crystal  system  method  remark  result
amorphous gallium zinc oxide with an atomic Ga:Zn ratio of 5:1  Ga atom (bonded to 5 O; 3.65 Å from the defect) at an O vacancy holding one H (charge +1; as H on metal; the missing O was bonded to 3 Ga; nearest metals Ga at 1.9 Å, Ga at 2.0 Å, Ga at 2.1 Å, Ga at 3.0 Å and Ga at 3.5 Å)  HSE06 on r2SCAN geometries  such values missed their lab check; a learned potential made the glass  nuclear quadrupole coupling constant C_Q of ⁷¹Ga 10.2 MHz
Ga2O3 (amorphous)  Ga atom (bonded to 5 O; 2.65 Å from the defect) at an O vacancy with one H 2.4 Å away (charge -1; as H on metal; the missing O was bonded to 4 Ga; the metals nearest to the vacant site are Ga at 1.2 Å, Ga at 1.5 Å, Ga at 3.2 Å, Ga at 3.4 Å and Ga at 3.4 Å)  LAK on r2SCAN geometries  such values missed their lab check; a learned potential made the glass; metals trap two of the electrons  nuclear quadrupole coupling constant C_Q of ⁷¹Ga 23.0 MHz
amorphous In-Ga-Zn oxide (In:Ga:Zn = 1:4:1)  Ga atom (bonded to 5 O; 3.74 Å from the defect) at an O vacancy (charge 0; the missing O was bonded to 1 In, 1 Ga and 1 Zn; nearest metals Ga at 1.5 Å, In at 1.6 Å, Zn at 2.2 Å, Ga at 3.3 Å and Ga at 3.6 Å)  DFT-r2SCAN  such values missed their lab check; a learned potential made the glass  nuclear quadrupole coupling constant C_Q of ⁷¹Ga -9.5 MHz; asymmetry parameter of the nuclear quadrupole interaction 0.37
amorphous indium gallium oxide with an atomic In:Ga ratio of 1:5  Ga atom (bonded to 5 O; 3.24 Å from the defect) at interstitial H (charge -1; as H on metal; nearest metals Ga at 1.7 Å, Ga at 1.8 Å, Ga at 2.7 Å, Ga at 3.2 Å and Ga at 3.2 Å)  LAK on r2SCAN geometries  such values missed their lab check; a learned potential made the glass; usually not the lowest form at this charge  nuclear quadrupole coupling constant C_Q of ⁷¹Ga 18.3 MHz
amorphous gallium zinc oxide with an atomic Ga:Zn ratio of 2:1  Ga atom (bonded to 5 O at 1.87 to 2.04 Å), defect-free, melt-quenched sample 5  HSE06 on r2SCAN geometries  such values missed their lab check; a learned potential made the glass  nuclear quadrupole coupling constant C_Q of ⁷¹Ga 16.5 MHz
amorphous indium gallium oxide with an atomic In:Ga ratio of 1:2  Ga atom (bonded to 4 O at 1.81 to 1.84 Å), defect-free, melt-quenched sample 8  HSE06 on r2SCAN geometries  such values missed their lab check; a learned potential made the glass  nuclear quadrupole coupling constant C_Q of ⁷¹Ga -10.4 MHz